[r2SCAN] CuInSiS4 in I-4 (remark: without LO-TO splitting): highest Γ-point phonon frequency = 521 cm⁻¹
[r2SCAN+rVV10] C2H5KN3O3PS2 in P-1 (remark: without LO-TO splitting): highest Γ-point phonon frequency = 3476 cm⁻¹